r2SCAN-D4//ωB97X-D3(BJ) run on gas-phase dissociation CH2=C=CH2 → CH2C≡CH + H, parent molecule: allene (remark: not checked against measurements) finished: bond dissociation energy at 0 K = 3.68 eV
RPBE-D3//r2SCAN+rVV10 run on Zr(NMe2)4 adsorbed on bare monoclinic ZrO2(-111), coverage 0.75 per nm², intact (remark: not checked against measurements; at best metastable, as a reacted form is lower in r2SCAN+rVV10) finished: adsorption energy (negative if bound) = -2.98 eV
LAK run on oxygen vacancy defect in an amorphous Al2O3 capacitor with top and bottom TiN(001) electrodes and 5.2 more oxygen atoms per nm², 3.8 Å from the electrode's outer plane at interface 2, in the amorphous Al2O3, at a site bonded to 3 Al, 8.6×10¹³ per cm² (remark: one site in one model; includes a wider rearrangement of the stack; not checked against measurements) finished: formation energy at the electrode's Fermi level (against O2 molecules) = 4.94 eV, scavenging energy to move this site's O into the electrode (negative if favourable) (between the electrode's inner atoms) = 6.65 eV, scavenging energy to move this site's O into the electrode (negative if favourable) (in a vacancy of N that the electrode already has) = 0.20 eV
transition-state theory on rev-vdW-DF2//r2SCAN+rVV10 run on bare Ru(0001), reaction RuCp2 → C10H9Ru* + H* (by C-H scission; RuCp2 = bis(cyclopentadienyl)ruthenium) at a full inhibitor layer of (dimethylamino)trimethylsilane (bound by SiMe3(NMe2) → SiC5H14N* + ½ H2; 1.9 per nm²), 1.57 nm² cell, gas at 10 Pa (remark: not checked against measurements; an unconfirmed saddle; assumes that the H is carried off; the inhibitors move aside, over an unknown barrier; with estimated vibrations) finished: log10 of the net rate per site in s⁻¹, ignoring competing reactions (150 °C) = 2.2, log10 of the net rate per site in s⁻¹, ignoring competing reactions (250 °C) = 1.7, log10 of the net rate per site in s⁻¹, ignoring competing reactions (350 °C) = 1.4
LDA on rescaled PBEsol geometries run on cubic TiN (Fm-3m), close-packed A-type step (square microfacet) on the N-terminated (111) surface, unreconstructed, one layer high, from the vicinal (112) surface with terraces 6.9 Å wide, second lowest-energy edge termination in PBEsol at midway chemical potentials, whose least coordinated atom is Ti with 3 neighbours, with 1.3 fewer N atoms per period than the crystal and its terraces would have (remark: such dipoles came out smaller than the few measured ones) finished: step dipole moment per period (positive if it lowers the work function) = 1.821 D
transition-state theory on HSE06-D3(BJ)//r2SCAN+rVV10 run on amorphous TiO2 with 4.1 OH per 100 Å² of surface, reaction O-H* + Ru(EtCp)(dmpd) → O-Ru(EtCp)* + Hdmpd (Ru(EtCp)(dmpd) = (2,4-dimethylpentadienyl)(ethylcyclopentadienyl)ruthenium), 1.46 nm² cell, gas at 10 Pa (remark: r2SCAN+rVV10 missed its lab check on sticking probabilities; a lower path may exist; one patch of a glass that a learned potential made; the product can fall back, so it assumes a further step that takes 1 s) finished: log10 of the net rate per site in s⁻¹, ignoring competing reactions (150 °C) = -5.5, log10 of the net rate per site in s⁻¹, ignoring competing reactions (250 °C) = -1.2, log10 of the net rate per site in s⁻¹, ignoring competing reactions (350 °C) = 0.9, log10 of the net rate per site in s⁻¹, ignoring competing reactions (450 °C) = 1.3
r2SCAN ΔSCF on r2SCAN+rVV10 geometries run on a-SiO2 functionalized with OH at 4.1 groups/nm², Zr atom (bonded to 4 N, and to 2 O of the surface) of intact adsorbed Zr(NMe2)4, coverage 0.69 per nm² (remark: its lab check passed, but had no case like this; one small patch, and a learned potential made the glass; the surface is metastable, as it has a lower form; its calibration, in a metal, may not carry over; at best metastable, as a reacted form is lower; less sure for a transition metal in a compound) finished: core-level Zr 3d5/2 binding energy (from the vacuum level of the adsorbate-free surface, calibrated to one measured line) = 185.75 eV
LDA run on Sr4Ti3O10 in the Ruddlesden-Popper structure with 1 substitutional Hf on the Ti sublattice per 2-formula-unit cell, stress-free, space group C2/m, the ideal Ruddlesden-Popper cell's axes a ≤ b (remark: the same calculation in PBEsol on the r2SCAN+rVV10 structure missed its lab check) finished: optical permittivity along a = 5.46, optical permittivity along b = 5.46, optical permittivity along c = 5.31
r2SCAN+rVV10 run on Si(001)-(2×1):H surface, band of the Si-H stretch of SiH bonded to three Si (2 modes per cell) at the reacting site after the step H* + H* → H2(g) (with one atom from each of two neighbouring top atoms that aren't dimerised (SiH-H and SiH-H); each site atom also has an outer H), 2.4 nm² cell (remark: the product may have lower forms) finished: mean length of the stretching bonds = 1.493 Å, Cartesian force constant between the bond's two atoms (along the bond) = 16.1 eV/Å²
r2SCAN+rVV10//rev-vdW-DF2 run on CoSi2(111) surface reaction SiH3Cl* → SiH2Cl* + H* (Si-terminated slab, 16.1 at./nm² of preadsorbed Si), 1.12 nm² cell (remark: the same calculation in rev-vdW-DF2 missed its lab check on clean surfaces' barriers; DFT didn't follow the whole path; the clean surface's value is doubtful; it binds differently on the clean surface) finished: energy of the transition state less that on the clean surface, both relative to the gas = 0.31 eV
ωB97M-V//ωB97X-D3(BJ) run on gaseous B(NEtMe), name: (ethylmethylamido)boron (remark: not checked against measurements) finished: adiabatic ionization energy = 8.11 eV
r2SCAN+rVV10 run on rutile-type TiO2 with 2 substitutional Al on the Ti sublattice and 1 vacancy on the O sublattice per 16-formula-unit cell, lowest arrangement found, stress-free, space group Fmm2 (remark: not checked against measurements) finished: effective coordination number of Ti = 5.6, largest displacement of Ti from its ideal site = 0.39 Å, largest displacement of O from its ideal site = 0.18 Å
PBE0-D3(BJ) run on gaseous Cu(hfac)2, hfac: hexafluoroacetylacetonato finished: dipole moment = 0.00 D, HOMO energy = -8.12 eV, computed HOMO-LUMO gap = 4.75 eV, zero-point energy = 356.3 kJ/mol, standard entropy at 298 K = 715 J/(mol K), harmonic wavenumber of the strongest infrared band = 1241 cm-1
HSE06 run on InGaZnO4 (P2/m), Mn on Ga's site, Ga and Zn ordered in rows, charge +2, spin 1, about Cs symmetry, nucleus: Mn with 5 O at 1.67 to 2.09 Å, part of the defect and with the most spin (remark: transition-metal guests' couplings missed their lab check; the orbital term is left out, and may be large) finished: principal ⁵⁵Mn hyperfine value (smallest in size) = 0.33 MHz, principal ⁵⁵Mn hyperfine value (middle in size) = -154 MHz, principal ⁵⁵Mn hyperfine value (largest in size) = -162 MHz, core-polarization part of the isotropic ⁵⁵Mn hyperfine coupling = -253 MHz
LAK on r2SCAN geometries run on Bi-doped Ge (Fd-3m, 3.12 at.% substitutional Bi, 1.4×10²¹ cm⁻³), periodic array of neutral dopants, at the undoped r2SCAN lattice, no spin-orbit coupling, conduction band edge taken at L (remark: not checked against measurements; the Fermi level is uncertain; the sampled k-points may miss some valleys) finished: Fermi level above the conduction band edge = 0.449 eV
HSE06 run on cubic BAs (F-43m), interstitial Na, with the pure elements as reservoirs (remark: a lower state may be missing; not checked against measurements) finished: formation energy with Fermi level in mid gap = 4.16 eV, most stable charge with Fermi level in mid gap = 1 e, formation energy with Fermi level at valence band top (charge +1) = 3.25 eV
rev-vdW-DF2 run on NH2N adsorbed on the Mo(321) surface finished: shortest bond from adsorbate N to surface Mo = 2.06 Å, N-N bond length within the adsorbate = 1.42 Å, N-H bond length within the adsorbate = 1.03 Å
HSE06 run on diamond (C), Co_C defect, in its lowest form at each charge finished: relaxation volume (charge +1, Fermi level at the valence band top) = 7.2 Å³, relaxation volume (charge +1, Fermi level at the conduction band bottom) = 8.0 Å³, slope of the formation energy with tensile biaxial strain in the (001) plane (charge +1, Fermi level at the valence band top) = -370 meV/%, slope of the formation energy with tensile strain under uniaxial stress along [110] (charge +1, Fermi level at the valence band top) = -183 meV/%
dielectric-dependent range-separated hybrid r2SCAN run on single titanium atom adsorbed on a suspended InSe monolayer (remark: such values missed their lab check) finished: transition level above valence band (0/-1) = 2.70 eV, transition level below conduction band (0/-1) = 0.48 eV, transition level relative to the vacuum level (0/-1) = -4.25 eV
optB88-vdW//rev-vdW-DF2 run on elementary step *EtCp → *cyclo[C(CHCH3)CHCHCHCH] + *H over Ni(111) (remark: not checked against measurements) finished: reaction energy (each species adsorbed separately) = -0.25 eV
r²SCAN run on substitutional Mo on the Ni site at the Σ5(310)[001] symmetric tilt grain boundary of CsCl-type NiAl, 1.29 solute atoms per nm² (remark: not checked against measurements) finished: segregation energy from the same sort of site in bulk NiAl (negative if bound) (most stable site) = -1.26 eV
rev-vdW-DF2 on r2SCAN+rVV10 geometries run on SiBCN (amorphous, 8 at% H, model formula Si28B24N54C8H10), reaction Si-N + NH3 → Si-NH2 + H-N of one molecule with one Si-N bond, at one 1.75 Å bond picked as typical, with the attacked Si bonded to 4 N, and the leaving N to 3 Si at angles of 99° and 125° to the bond (remark: the same calculation in r2SCAN+rVV10 missed its lab check on reaction energies; the glass is a bond-switching model; this glass's gap and easiest reactions may be those of defects; the attacked bond doesn't fully break; the search may have missed a lower form) finished: reaction energy (from the free gas and the empty glass, negative if favourable) = 3.64 eV
r2SCAN-D4//ωB97X-D3(BJ) run on gas-phase dissociation Cu(acac)(C2H4) → Cu(C2H4) + acac, acac: acetylacetonato (remark: not checked against measurements) finished: bond dissociation energy at 0 K = 5.04 eV
r2SCAN+rVV10 run on AlMe2Cl adsorbed on a free monolayer of MoS2, with one top S in 16 missing, coverage 0.72 per nm², intact (remark: not checked against measurements; counts from the monomer, though the vapour can be largely dimers) finished: adsorption energy (negative if bound) = -0.71 eV
HSE06 run on near-interface O vacancy in HfSiO4/Si(001), 0.4 Å into the amorphous HfSiO4 from interface 1, the upper (001) face of Si against HfSiO4, at a site bonded to 1 Hf + 1 Si (remark: one site in one model; one charge is only metastable; this method missed its lab check) finished: transition level above valence band of Si (+1/0) = -0.04 eV, transition level below conduction band of Si (+1/0) = 1.16 eV, transition level above valence band of amorphous HfSiO4 (+1/0) = 2.73 eV, transition level below conduction band of amorphous HfSiO4 (+1/0) = 3.17 eV
LDA run on Hf0.5Zr0.5O2:Ce (Pca2₁, Ce on 6.25% of cation sites), (111) film at -1% biaxial strain, one quasi-random Hf15Zr15Ce2O64 cell, single domain, axis 1 the long one and 3 along the polarization as counted from fluorite (remark: not checked against measurements) finished: piezoelectric constant e33 = -1.86 C/m², piezoelectric constant e31 = -1.02 C/m², piezoelectric constant e32 = -1.54 C/m², piezoelectric constant e15 = -0.08 C/m², piezoelectric constant e24 = 0.78 C/m²
RPBE + transition-state theory with a kT/h prefactor run on regular Ge-O bond near the interface of GeO2 on Ge(001), 1.4 Å into the amorphous GeO2 from interface 1, total charge 0, reaction: Ge-O + HF → Ge-F + H-O (remark: one path at one site in one model; may include a change elsewhere in the stack; the bonds that change differ from those named; more than one step, with one saddle converged; not checked against measurements) finished: log10 of the zero-point-corrected reverse rate per second (at 125 °C) = 7.8, log10 of the zero-point-corrected reverse rate per second (at 400 °C) = 10.1
r2SCAN+rVV10 run on ferroelectric Pca2_1 Hf0.5Zr0.5O2(001) film sandwiched between Mo(110) electrodes under short-circuit conditions, 8 cation planes thick, ordered alloy, bcc Mo strained to fit the film, abrupt single-domain model, polarization counted from cubic fluorite, with 1 O added for each outermost cation at its top interface, polarized toward the top interface, at the interface that the polarization points toward (remark: not checked against measurements) finished: distance from the film's outermost cations to the electrode's first plane = 2.73 Å, buckling of the electrode's first plane = 0.53 Å, Bader charge of the nearer half of the electrode = 6.96 e/nm², mean Bader charge of the film's outermost O = -1.23 e, greatest height of the film's O beyond its outermost cations = 1.33 Å
harmonic transition-state theory on RPBE//rev-vdW-DF2 run on Al(Me-amd)I* → AlI* + Me-amd* on the Al/Co-terminated CoAl(110) surface, Me-amd: N,N'-dimethylacetamidinate (remark: a bond is so stretched that an adsorbate may be little more than its pieces; the barrier may be far too high, as the path may not begin at the reactant's lowest pose) finished: log10 of the forward rate constant in s⁻¹ (200 °C) = -4.8, log10 of the forward rate constant in s⁻¹ (300 °C) = -2.2, log10 of the forward rate constant in s⁻¹ (400 °C) = -0.4
PBEsol + Landauer transport run on Mn-on-Si substitutional defect at a C11b MoSi2 (112)/[1-10] symmetric tilt boundary, 1.22 solute atoms per nm² (remark: the same calculation in r2SCAN missed its lab check on pure metals' clean boundaries; the functionals differ widely on the added resistance; what a magnetic solute adds depends strongly on the functional; the functionals differ on the solute's moment; may not be converged; sensitive to the cell, as the crystal has few channels) finished: specific resistance of one spin channel alone (spin up) = 89.9 fΩ m², specific resistance of one spin channel alone (spin down) = 28.5 fΩ m²
CCSD(T)//ωB97X-D3(BJ) run on the gas-phase dissociative ionization e⁻ + GeMeBr → GeBr + CH3⁺ + 2 e⁻ (remark: not checked against measurements) finished: thermochemical threshold energy at 0 K = 12.48 eV
r²SCAN run on non-crystalline Ga-Zn oxide of metal composition Ga:Zn = 1:2, O atom (bonded to 1 Ga and 3 Zn; 3.56 Å from the defect) at interstitial H (charge +1; as a hydroxyl; nearest metals Zn at 2.5 Å, Zn at 2.7 Å, Zn at 2.8 Å, Ga at 2.8 Å and Ga at 3.1 Å) (remark: such values missed their lab check; a learned potential made the glass; includes a lasting rearrangement of the glass) finished: quadrupole coupling C_Q of ¹⁷O = 2.08 MHz, field-gradient asymmetry η = 0.29